Calculated properties

ZrTi$_{2}$NbN$_{4}$ in P4mm | MACE-MPA-0 (machine-learned potential) | isotropic shear modulus μ (Hill approximation): 117.8 GPa | isotropic Young's modulus in the Voigt–Reuss–Hill (VRH) scheme: 307.4 GPa | C$_{11}$: 436.7 GPa | C$_{12}$: 247.5 GPa | C$_{13}$: 143.7 GPa | C$_{33}$: 430.0 GPa